Crystal & Case & Functional & Remark & Removal energy (at the easiest site found, with any ligands taken from the surface) [eV] \\
\hline
initially bare Si(100), with buckled dimers (p(2×2)), after adsorbing 3.4 HBr per nm² & removal of one surface atom as SiBr4(g), 1.18 nm² cell & RPBE//r2SCAN+rVV10 & not checked against measurements; an upper bound & 5.71 \\